{"formula": "amorphous In-Ga oxide (In:Ga = 1:5)", "case": "O atom (of a hydroxyl; neighbours Ga at 1.89 Å (which has 4 O), Ga at 1.90 Å (4 O); H at 1.018 Å; 1.02 Å from the defect) at interstitial H (charge +1; as a hydroxyl; nearest metals Ga at 2.3 Å, Ga at 2.5 Å, Ga at 2.6 Å, Ga at 3.0 Å and Ga at 3.2 Å), 1 eV broadening, energy scale calibrated to ZnO's measured peak", "xc": "r²SCAN with a full core hole", "remark": "such values missed their lab check; a learned potential made the glass", "O K-edge absorption threshold (taken at a cross-section of 0.25 Mb) [eV]": 534.05, "centre of gravity of the oxygen K-edge X-ray absorption spectrum over 528–548 eV [eV]": 539.78, "energy of the absorption maximum in the single-peaked O K-edge spectrum [eV]": 539.8}
{"formula": "yttrium aluminum garnet (Y3Al5O12)", "case": "Cr_i defect", "xc": "HSE06", "closest chromium–oxygen distance, charge state +4 [Å]": 1.74, "closest chromium–oxygen distance, charge state +3 [Å]": 1.81, "closest chromium–oxygen distance, charge state +2 [Å]": 1.88, "closest chromium–oxygen distance, charge state +1 [Å]": 1.91}
{"formula": "HfZrO4", "sg": "Pc", "case": "Sr_Hf-Si_Hf associate, polar orthorhombic phase, Hf and Zr in alternate (001) planes, charge -1, spin 1/2, about C1 symmetry, nucleus: Sr with 8 O at 2.35 to 2.93 Å, part of the defect, 4.54 Å from the atom with the most spin", "xc": "r²SCAN on HSE06 geometries", "remark": "this charge is never the stable one; the sign means little, as η is near 1", "nuclear quadrupole coupling constant of ⁸⁷Sr [MHz]": -68.6}
{"formula": "gaseous Se(tBu)2", "case": "name: bis(tert-butyl)selenium", "xc": "G0W0@ωB97X-D3(BJ)//ωB97X-D3(BJ)", "remark": "not checked against measurements", "electron binding energy of occupied level 14, numbered downward from the highest with degenerate levels taken together [eV]": 21.3, "electron binding energy of occupied level 15, numbered downward from the highest with degenerate levels taken together [eV]": 22.3, "electron binding energy of occupied level 16, numbered downward from the highest with degenerate levels taken together [eV]": 25.4, "electron binding energy of occupied level 17, numbered downward from the highest with degenerate levels taken together [eV]": 25.9}
{"formula": "the reaction Al(N(CH3)2)3* + CuCl* → Al(N(CH3)2)3Cl* + Cu* on Al/Cu-terminated η2-CuAl(001) (axes b < c < a)", "xc": "rev-vdW-DF2", "remark": "this method puts whole depositions too far uphill", "ΔE of reaction with adsorbates at infinite separation [eV]": -0.04}
{"formula": "an intermediate of the gas-phase ligand exchange TaH2Br3 + AlH3 → TaH3Br2 + AlH2Br", "case": "singlet, with both the old and the new bonds", "xc": "ωB97X-D3(BJ)", "distance between the Ta and Br atoms whose bond is broken in the reaction [Å]": 2.62, "Mayer bond order (MBO) of the Ta–Br bond cleaved during the reaction": 0.66, "distance between the Al and H atoms whose bond is broken in the reaction [Å]": 1.71, "Mayer bond order (MBO) of the Al–H bond cleaved during the reaction": 0.40, "d(Ta–H) for the bond formed by the reaction [Å]": 1.86, "Mayer bond order of the new Ta–H bond made by the reaction": 0.51}
{"formula": "glassy InGaZnO4", "case": "Ga atom (bonded to 5 O; 3.01 Å from the defect) at an O vacancy with one H 2.3 Å away (charge -1; as H on metal; the missing O was bonded to 1 In and 2 Ga; the metals nearest to the vacant site are Ga at 1.5 Å, Zn at 1.6 Å, Zn at 2.3 Å, Ga at 2.5 Å and Ga at 3.0 Å)", "xc": "HSE06 on r²SCAN geometries", "remark": "such values missed their lab check; a learned potential made the glass; metals trap two of the electrons, and in HSE06 such forms are almost never as stable as charge +1", "C_Q (e²qQ/h) of ⁷¹Ga [MHz]": 14.4}
{"formula": "single Hf adatom at a close-packed step of Ag(100)", "xc": "PBEsol", "remark": "the same calculation in r2SCAN+rVV10 missed its lab check on metal adatoms; the adatom is metastable, as it's lower once it enters or rearranges the surface", "adsorption energy at the step foot, relative to the free atom (negative = bound) [eV]": -4.917}
{"formula": "zinc-blende GaAs", "sg": "F-43m", "case": "C on As's site next to a vacancy of As, net spin 0 μB at charge +2 and 1 μB at charge +1", "xc": "r2SCAN", "remark": "one charge is never the lowest (negative U); such barriers missed their lab check, and real ones can be far lower", "classical barrier to hole trapping by the defect in charge state +1, from configuration-coordinate curves [eV]": 0.04, "hole capture barrier from Marcus theory (initial charge state +1) [eV]": 0.03}
{"formula": "gaseous AsH(tBu)", "case": "name: (tert-butyl)hydridoarsenic", "xc": "binary-encounter-Bethe (BEB) theory on G0W0 levels//ωB97X-D3(BJ)", "remark": "not checked against measurements", "total electron-impact ionization cross section at 10 eV [Å²]": 0.311, "total electron-impact ionization cross section at 12 eV [Å²]": 1.04, "total electron-impact ionization cross section at 15 eV [Å²]": 2.94, "total electron-impact ionization cross section at 20 eV [Å²]": 6.82, "total electron-impact ionization cross section at 30 eV [Å²]": 12.2, "total electron-impact ionization cross section at 50 eV [Å²]": 16.0}
{"formula": "low-cristobalite SiO2(101) carrying 4.9 single (Q³) SiOH groups per 100 Å²", "case": "reaction O-Al(iBu)2* → O-AlH(iBu)* + Me2C=CH2 (β-hydride elimination; following O-H* + Al(iBu)3 → O-Al(iBu)2* + isobutane; the grafted Al is bonded to one O and one OH of the surface), 1.63 nm² cell", "xc": "transition-state theory on HSE06-D3(BJ)//r²SCAN+rVV10 with a ωB97M-V cluster correction", "remark": "not checked against measurements; a higher saddle may lie on the way; the products lie above the transition state", "log_10 of the elementary rate constant k in s⁻¹ for passage over the barrier at T = 100 °C": -10.9, "log_10 of the elementary rate constant k in s⁻¹ for passage over the barrier at T = 200 °C": -5.7, "log_10 of the elementary rate constant k in s⁻¹ for passage over the barrier at T = 300 °C": -2.3, "log_10 of the elementary rate constant k in s⁻¹ for passage over the barrier at T = 400 °C": 0.1}
{"formula": "a-InGaZnO (In:Ga:Zn = 2:1:3)", "case": "Ga atom (bonded to 4 O; 2.96 Å from the defect) at interstitial H (charge -1; as H on metal; nearest metals Zn at 1.6 Å, Zn at 1.7 Å, Zn at 2.8 Å, Zn at 2.8 Å and Ga at 3.0 Å)", "xc": "r2SCAN", "remark": "not checked against measurements; a learned potential made the glass; usually not the lowest form at this charge; without the cell's charged background, about 0.2 eV higher per unit of positive charge; with the core hole its sign may differ", "Ga 1s XPS binding energy shift (initial-state approximation) referenced to the mean of all Ga sites in the defect-free film [eV]": -0.23, "Ga 1s BE shift (initial state only, same atom, defective minus pristine) [eV]": -0.02}
{"formula": "amorphous Ga-Zn oxide (Ga:Zn = 2:1)", "case": "Ga atom (bonded to 4 O; 2.60 Å from the defect) at an O vacancy holding one H (charge -1; as H on metal; the missing O was bonded to 3 Ga; nearest metals Ga at 1.5 Å, Ga at 1.7 Å, Ga at 2.1 Å, Zn at 3.6 Å and Ga at 3.6 Å)", "xc": "LAK on r²SCAN geometries", "remark": "such values missed their lab check; a learned potential made the glass; metals trap two of the electrons", "C_Q (e²qQ/h) of ⁷¹Ga [MHz]": 14.3}
{"formula": "rutile TiO2", "case": "Tc_Ti defect, net spin 3 μB at charge 0 and 2 μB at charge -1", "xc": "r2SCAN", "remark": "one charge would lose its carrier to a band; depends on the cell's size; the host also self-traps holes; from an extrapolated curve; such barriers missed their lab check, and real ones can be far lower", "hole capture barrier from Marcus theory (initial charge state -1) [eV]": 0.88}
{"formula": "loss of one Cl atom from adsorbed AlClI2 to the surface, forming AlI2* and Cl*, on Al-terminated NiAl(100)", "xc": "harmonic transition-state theory on r²SCAN+rVV10//rev-vdW-DF2", "remark": "the same calculation in rev-vdW-DF2 missed its lab check on barriers", "decadic logarithm of the forward rate coefficient in s⁻¹ at 200 °C": 7.7, "decadic logarithm of the forward rate coefficient in s⁻¹ at 300 °C": 8.6, "decadic logarithm of the forward rate coefficient in s⁻¹ at 400 °C": 9.3, "log10 of the probability of reaction per surface impingement from the gas at 300 °C": 0.0}
{"formula": "lone Pt adatom on a double pseudomorphic Ag layer supported on Pt(111)", "xc": "PBEsol", "remark": "the added element's arrangement is assumed", "nearest-neighbour distance to Ag at the saddle point for the most facile hop [Å]": 2.57, "height above the topmost atom of the clean surface at the saddle point of the lowest-barrier hop [Å]": 1.97, "Bader charge at the saddle point for the most favorable hop [e]": -0.35, "abs(m_s) of the adatom from Hirshfeld partitioning, saddle point of the lowest-barrier hop [μB]": 0.00}